Calculated properties

| Crystal | Symmetry | Case | Functional | Remark | A_iso(²⁹Si) [MHz] | ²⁹Si anisotropic HFCC A_aniso (A∥ = A_iso + 2A_aniso) [MHz] |
|---|---|---|---|---|---|---|
| 4H-SiC | No. 186 | boron–magnesium complex (B_Si–Mg_Si), 4H polytype, charge -2, spin 1/2, on the quasi-cubic site of Si and the quasi-cubic site of Si, about C1 symmetry, nucleus: Si with 4 C at 1.87 to 1.90 Å, 1.87 Å from the atom with the most spin | PBEsol on HSE06 geometries | the isotropic part lacks core polarization | 22.3 | 0.26 |
| diamond cubic Si | Fd-3m | Zn on Si's site next to interstitial Na, charge 0, spin 1/2, about Cs symmetry, nucleus: Si with 4 Si at 2.33 to 2.35 Å, 3.86 Å from the atom with the most spin | r²SCAN on HSE06 geometries | probably depends on the cell's size; the isotropic part lacks core polarization | -8.71 | -3.80 |